First-principles data

According to r²SCAN+rVV10//rev-vdW-DF2, the reaction SiCH3* → CH3* + Si* on Si-terminated HfSi(210) (axes b < c < a) (remark: not checked against measurements) has a ΔrE for separately adsorbed species of 0.19 eV.